When a surface Al atom (bonded to 9 Al, and to In of the adsorbate; 0.1 Å above the adsorbate-free surface's top heavy atom; one of 2 alike) beside reacted InMe3 (split into C2H6In (on Al) and CH3 (on Al)) on adsorbate-free Al (111) facet (areal coverage of 0.91 per square nanometer) is calculated with RPBE ΔSCF on r2SCAN+rVV10 geometries (remark: its lab check passed, but had no case like this; other products may be lower), the core-level Al 2p3/2 binding energy (from the Fermi level, calibrated to one measured line) is 72.56 eV and the core-level Al 2p3/2 binding-energy shift (relative to the substrate's own line) is -0.09 eV.